DFT results

We ran PBEsol on Al4Cu2Fe (R3m) (75% unlike-species pairs, R3m ordering) and found that its energy relative to the R-3m order with 100% unlike pairs is 38.58 meV/atom.